| crystal | space group | system | theory | result |
|---|---|---|---|---|
| RbZnBe3F9 | P-6c2 | Tb on Zn's site, in the growth that favours it most | r²SCAN with HSE06 band edges | ΔHf (EF = E_VBM + Eg/2) 0.26 eV |
| Au2 Ba1 In1 Sn1 (001) | P4/nmm | outermost layer half a plane of Ba, subsurface Au | r²SCAN | E_vac − EF 1.78 eV |